DFT results

trigonal tellurium [P3121], (0001) facet, 17.9 Å thick film by PBE => specific surface energy 0.41 J/m^2
PtSn4 [Ccce], (001) surface, 9.8 Å film by MACE-MPA-0 (machine-learned potential) => specific surface energy 0.53 J/m^2
CoCu2 [I4/mmm], (100) facet, 3.7 Å thick film by MEAM (force field) => specific surface energy 1.60 J/m^2
epsilon-iron, (0001) facet, 3.8 Å thick film by PBEsol (remark: doubtful) => specific surface energy 3.20 J/m^2; vs measured: Fe (Im-3m): mean surface energy = 2.1 J/m² (generally measured just below the melting point)
Mo3Al [Immm], (010) facet, 6.6 Å thick film by PW91 => specific surface energy 2.51 J/m^2
Hg3In [Pmmn], (100) facet, 8.5 Å thick film by PBEsol (remark: doubtful: it includes the strain energy of another functional's geometry) => specific surface energy 0.39 J/m^2
CuPt-ordered InP0.5As0.5 [R3m], (11-20) facet, 8.4 Å thick film by PET-MAD-S 1.6 (machine-learned potential) => specific surface energy 0.63 J/m^2
Cu (copper), (001) facet, 14.3 Å thick film by PET-OMat-S (machine-learned potential) => specific surface energy 1.60 J/m^2; vs measured: Cu (Fm-3m): mean surface energy = 1.72 J/m² (solid at melting point)
MgZn2S2Se [I-4m2], (100) surface, 4.0 Å film by PBE => specific surface energy 0.33 J/m^2
rock-salt zirconium mononitride [Fm-3m], (001) facet, 6.8 Å thick film by PBE+rVV10L (remark: doubtful: it includes the strain energy of another functional's geometry) => specific surface energy 1.66 J/m^2
ordered GeTe0.5Se0.5 [R3m], (11-20) facet, 4.0 Å thick film by PBEsol => specific surface energy 0.28 J/m^2
RuIrCo [P3m1], (11-20) facet, 3.9 Å thick film by MACE-MPA-0 (machine-learned potential) => specific surface energy 2.62 J/m^2
Li2GeO3 (lithium metagermanate) [Cmc21], (110) facet, 4.8 Å thick film by PBEsol => specific surface energy 0.92 J/m^2
TiSiC2 [P63mc], (10-10) facet, 5.6 Å thick film by PBEsol => specific surface energy 1.93 J/m^2
Sc2InN3 [Immm], (010) facet, 9.1 Å thick film by PET-MAD-S 1.6 (machine-learned potential) => specific surface energy 1.21 J/m^2
ordered Ga0.75In0.25N [Cm], (010) facet, 5.0 Å thick film by PBE => specific surface energy 1.49 J/m^2
FeSi-type OsSi [P213], (001) surface, 7.1 Å film by PW91 (remark: doubtful: it includes the strain energy of another functional's geometry) => specific surface energy 2.41 J/m^2
KSb [P21/c], (010) surface, 7.1 Å film by PBE+D3 (remark: doubtful: it includes the strain energy of another functional's geometry) => specific surface energy 0.40 J/m^2
WMoN2 [P-6m2], (11-20) surface, 4.3 Å film by PET-OMAD-S (machine-learned potential) => specific surface energy 2.31 J/m^2
LaCuOTe [P4/nmm], (100) surface, 4.2 Å film by PBE => specific surface energy 0.44 J/m^2
ordered Ga0.25Al0.75N [P3m1], (11-20) facet, 7.9 Å thick film by PET-MAD-S 1.6+D3(BJ) (machine-learned potential) => specific surface energy 2.59 J/m^2
ordered FeSe0.5Te0.5 [P-6m2], (11-20) facet, 3.9 Å thick film by PET-OMat-S (machine-learned potential) => specific surface energy 0.08 J/m^2
GaVC2 [P63mc], (10-10) facet, 14.3 Å thick film by MACE-MPA-0 (machine-learned potential) => specific surface energy 1.46 J/m^2
monoclinic InGaO3 [C2/m], (001) surface, 17.7 Å film by PBEsol => specific surface energy 1.45 J/m^2